At the HSE06 level, K2TlIn3Br6 in C2 (remark: doubtful: it includes the strain energy of another functional's geometry) shows a mixing energy relative to KTl2Br3 and KIn2Br3 in the Immm structure of 0.037 meV atom⁻¹.